r²SCAN+rVV10 run on K3PbNp3S8 in R-3m, no. 166 finished: mean Bader charge (K) = 0.82 e, mean Bader charge (Pb) = 1.00 e, mean Bader charge (Np) = 2.00 e, mean Bader charge (S) = -1.18 e
r2SCAN run on ZrNbPd14 in P4/mmm finished: mean Bader charge (Zr) = 1.83 e, mean Bader charge (Nb) = 1.57 e, mean Bader charge (Pd) = -0.24 e
r2SCAN run on PdGe2 in Pnnm, no. 58 finished: mean Bader charge (Pd) = -0.48 e, mean Bader charge (Ge) = 0.24 e
r2SCAN run on SrAu2ZnAl in I-4m2, no. 119 finished: mean Bader charge (Sr) = 1.45 e, mean Bader charge (Au) = -1.65 e, mean Bader charge (Zn) = 0.31 e, mean Bader charge (Al) = 1.55 e
r2SCAN run on ScIr4Sn6 in I-42m, no. 121 finished: mean Bader charge (Sc) = 1.62 e, mean Bader charge (Ir) = -1.27 e, mean Bader charge (Sn) = 0.57 e
r2SCAN run on Li2MgSbS4 in Imma, no. 74 finished: mean Bader charge (Li) = 0.90 e, mean Bader charge (Mg) = 1.70 e, mean Bader charge (Sb) = 1.50 e, mean Bader charge (S) = -1.25 e
r2SCAN run on Pd4AuGa in Cmmm finished: mean Bader charge (Pd) = -0.12 e, mean Bader charge (Au) = -0.26 e, mean Bader charge (Ga) = 0.74 e
r2SCAN run on RbNaTeF6 in P312, no. 149 finished: mean Bader charge (Rb) = 0.93 e, mean Bader charge (Na) = 0.91 e, mean Bader charge (Te) = 2.74 e, mean Bader charge (F) = -0.76 e
r²SCAN+rVV10 run on Ba3LaBiS6 in R-3c, no. 167 finished: mean Bader charge (Ba) = 1.50 e, mean Bader charge (La) = 1.88 e, mean Bader charge (Bi) = 1.28 e, mean Bader charge (S) = -1.28 e
r2SCAN run on ScTiPd2 in Fm-3m finished: mean Bader charge (Sc) = 1.61 e, mean Bader charge (Ti) = 1.37 e, mean Bader charge (Pd) = -1.49 e
r²SCAN+rVV10 run on CuAuIn2Se4 in I-42m, no. 121 finished: mean Bader charge (Cu) = 0.42 e, mean Bader charge (Au) = 0.00 e, mean Bader charge (In) = 1.11 e, mean Bader charge (Se) = -0.66 e
r2SCAN run on Y5Si4 in P41212, no. 92 finished: mean Bader charge (Y) = 1.53 e, mean Bader charge (Si) = -1.92 e
r²SCAN+rVV10 run on C4H10N2S in P21/c, no. 14 finished: mean Bader charge (C) = 0.46 e, mean Bader charge (H) = 0.09 e, mean Bader charge (N) = -1.28 e, mean Bader charge (S) = -0.16 e
r2SCAN run on Ca2Pd3Ga4Sn in P-4m2, no. 115 finished: mean Bader charge (Ca) = 1.43 e, mean Bader charge (Pd) = -1.01 e, mean Bader charge (Ga) = 0.06 e, mean Bader charge (Sn) = -0.08 e
r2SCAN run on La2NiIrZn4 in Amm2 finished: mean Bader charge (La) = 1.38 e, mean Bader charge (Ni) = -0.72 e, mean Bader charge (Ir) = -1.40 e, mean Bader charge (Zn) = -0.16 e
r2SCAN run on CaLaON in P4/mmm, no. 123 finished: mean Bader charge (Ca) = 1.51 e, mean Bader charge (La) = 1.86 e, mean Bader charge (O) = -1.50 e, mean Bader charge (N) = -1.87 e
r2SCAN run on ordered MgCuSb0.5As0.5 in Pm, no. 6 finished: mean Bader charge (Mg) = 1.62 e, mean Bader charge (Cu) = -0.56 e, mean Bader charge (Sb) = -0.97 e, mean Bader charge (As) = -1.16 e
r2SCAN run on Ti4GaC2P in P-6m2 finished: mean Bader charge (Ti) = 1.58 e, mean Bader charge (Ga) = -0.96 e, mean Bader charge (C) = -2.02 e, mean Bader charge (P) = -1.31 e
r2SCAN run on Li4Ca(BO3)2 in Pnnm, no. 58 finished: mean Bader charge (Li) = 0.89 e, mean Bader charge (Ca) = 1.62 e, mean Bader charge (B) = 2.39 e, mean Bader charge (O) = -1.67 e
r²SCAN+rVV10 run on B1 BaTe finished: mean Bader charge (Ba) = 1.42 e, mean Bader charge (Te) = -1.42 e
r2SCAN run on Y5P4O in I4, no. 79 finished: mean Bader charge (Y) = 1.85 e, mean Bader charge (P) = -1.93 e, mean Bader charge (O) = -1.51 e
r²SCAN+rVV10 run on La5CuBi3 in P63/mcm, no. 193 finished: mean Bader charge (La) = 1.19 e, mean Bader charge (Cu) = -1.09 e, mean Bader charge (Bi) = -1.61 e
r2SCAN run on NbRh in P2/m, no. 10 finished: mean Bader charge (Nb) = 1.05 e, mean Bader charge (Rh) = -1.05 e
r2SCAN run on Mg4In7Bi in C2/m, no. 12 finished: mean Bader charge (Mg) = 1.38 e, mean Bader charge (In) = -0.66 e, mean Bader charge (Bi) = -0.93 e
r2SCAN run on Zn4AsNI2 in I-4, no. 82 finished: mean Bader charge (Zn) = 0.81 e, mean Bader charge (As) = -0.72 e, mean Bader charge (N) = -1.48 e, mean Bader charge (I) = -0.53 e
r2SCAN run on ordered Ba0.5Sr0.5AmO3 in P21/m, no. 11 finished: mean Bader charge (Ba) = 1.56 e, mean Bader charge (Sr) = 1.62 e, mean Bader charge (Am) = 2.28 e, mean Bader charge (O) = -1.29 e
r²SCAN+U run on CuMg2WO6 in P21/c, no. 14 finished: mean Bader charge (Cu) = 1.24 e, mean Bader charge (Mg) = 1.77 e, mean Bader charge (W) = 3.23 e, mean Bader charge (O) = -1.33 e
r²SCAN+U run on Ba2FeTiO6 in P3m1, no. 156 finished: mean Bader charge (Ba) = 1.60 e, mean Bader charge (Fe) = 1.92 e, mean Bader charge (Ti) = 2.34 e, mean Bader charge (O) = -1.24 e
r2SCAN run on Ba3Sr3ZnIn2 in P-62m, no. 189 finished: mean Bader charge (Ba) = 0.86 e, mean Bader charge (Sr) = 1.18 e, mean Bader charge (Zn) = -1.87 e, mean Bader charge (In) = -2.13 e
r²SCAN+U run on Mg30FeSnO32 in P4/mmm, no. 123 finished: mean Bader charge (Mg) = 1.74 e, mean Bader charge (Fe) = 1.37 e, mean Bader charge (Sn) = 1.38 e, mean Bader charge (O) = -1.72 e
r²SCAN+rVV10 run on PtPS4 in P-1, no. 2 finished: mean Bader charge (Pt) = 0.38 e, mean Bader charge (P) = 1.54 e, mean Bader charge (S) = -0.48 e
r²SCAN+rVV10 run on C14H19ClO in P21/m finished: mean Bader charge (C) = 0.06 e, mean Bader charge (H) = 0.03 e, mean Bader charge (O) = -1.20 e, mean Bader charge (Cl) = -0.34 e